DFT results

compound & space group & theory & static powder SHG coefficient [pm/V] & static second-harmonic d coefficient for like polarizations in the most favorable direction [pm/V] \\
\hline
KAlTiO$_{4}$ & Pnn2, No. 34 & r²SCAN, static, by perturbation theory & 1.75 & 2.72 \\